Calculated properties

Formula, Space group, Case, Functional, "Calculated direct gap Eg,dir [eV]"
CsAg3Se2, "C2/m, #12", "(100) facet, t_film = 7.6 Å", sX-LDA, 1.207